DFT results

tetragonal Gd1 Mg2 Pd1 (I4/mmm); MACE-MPA-0 (machine-learned potential) (remark: doubtful); mean atomic volume 21.4 Å³/atom
rhombohedral La1 O6 Pb2 Ta1 (R3̄); SOGGA; lowest zone-center optical phonon frequency (negative if imaginary) 58.31 cm⁻¹
Mg4CuO5 (I4/m); BEEF-vdW; net spin moment 0.07 μB/atom
monoclinic Ag2 Al1 Cu9 Ni3 (Cm); PET-OMat-S (machine-learned potential); mean atomic volume 12.6 Å³/atom
triclinic C₄H₅N₃Se (P1̄); r2SCAN+D3(BJ); mean atomic volume 10.9 Å³/atom
trigonal As1 Lu2 Te1 (P3̄m1); r2SCAN+SOC (remark: doubtful: it includes the strain energy of another functional's geometry); energy relative to the ordered P63/mmc structure 102.8 meV/atom
orthorhombic Pb2 S3 Sn1 (Pmmn); DFT-PBEsol; optical reflectance for 589 nm light 50.29 %; index of refraction n for 589 nm light 4.984; k (589 nm) 2.073; index of refraction n for 193 nm light 1.001; k (193 nm) 1.609
orthorhombic Co1 Hf5 (Cmmm); DFT-PBEsol; density of states within about 0.2 eV of the Fermi energy 1.248 states/eV per atom
cubic Fe1 Ir1 Mg1 Sn1 (F4̄3m); DFT-r2SCAN; density of states within about 0.2 eV of the Fermi energy 1.312 states/eV per atom; ⟨v_F⟩ 2.546 10⁵ m/s; electron spin polarization in an energy window around E_F -67.64 %; maximum atom-resolved spin moment 2.587 Bohr magnetons
CrTi2SiC4 (P3m1), on the lattice of WTi2SiC4; DFT-HSE06; net spin moment 0.25 μB/atom
Ag8Co (I4/mmm); PBEsol+SOC (remark: not the ground state); net spin moment 0.18 μB/atom
triclinic La4 Pd3 Rh1 (P1̄), -1% biaxial strain in the (001) plane; DFT-HSE06; density of states within about 0.4 eV of the Fermi energy 0.571 states/eV per atom; E_strained − E_unstrained 1.483 meV/atom; average in-plane normal stress (+ tensile, − compressive) -0.951 GPa